Calculated properties

According to B1WC, Sb substituting for Se (5-fold site) in RbKFe2Se4 (C2) (1 in 16) (remark: doubtful) has a calculated widest gap near the Fermi level of 0.928 eV.

According to HSE06, Cd_In (6-fold site) in MgIn2O4 (#74) (1 in 8) (remark: doubtful: it includes the strain energy of another functional's geometry) has a substitution energy of 3.77 eV.

At the PBEsol+DMFT level, Ni12Sn3Sb (P4/mmm) shows a largest lasting moment of a d shell in the paramagnet of 0.079 μB and a largest instantaneous moment of a d shell of 0.989 μB.

At the r2SCAN+D3(BJ) level, Ba4Pd5Rh3Cd4 (#8) (remark: doubtful: it includes the strain energy of another functional's geometry) shows a formation energy of -0.35 eV per atom.

According to PBEsol, MgHgZn2Se2S2 (Cm) has a longitudinal speed of sound in a polycrystal of 4.108 km/s, a transverse speed of sound in a polycrystal of 2.005 km/s and an elastic Debye temperature of 235.6 K.

According to r2SCAN+D3(BJ), Bi substituting for Te in Ga2S2Te (I41md) (1 in 8) has a calculated widest gap near the Fermi level of 1.146 eV and a calculated gap between filled and empty levels of 1.146 eV.

At the PBEsol level, Mg4La4Zn3CdIn4 (#215) shows a formation energy of -0.38 eV per atom.

At the HSE03 level, Ta_Nb in Zr4NbZn3 (#123) (1 in 4) shows a density of states within about 0.4 eV of the Fermi level of 0.734 states/eV per atom.

According to PET-MAD-S 1.6 (machine-learned potential), the (10-11) surface of Pd3S2 (#155) (4.4 Å film) has a surface energy of 0.61 J/m².

At the PBEsol+DMFT level, the (001) surface of Ti4SnTe8 (#216) (16.9 Å film) shows a calculated band gap of 0.00 eV.

At the LDA level, the (100) surface of Ti6CoCu (#139) (10.5 Å film) (remark: doubtful: it includes the strain energy of another functional's geometry) shows a surface energy of 2.20 J/m².

At the r2SCAN+SOC level, V substituting for Ta (site 4 of 5) in Ta7Mo (Pmmm) (1 in 28) shows a density of states within about 0.4 eV of the Fermi level of 1.141 states/eV per atom.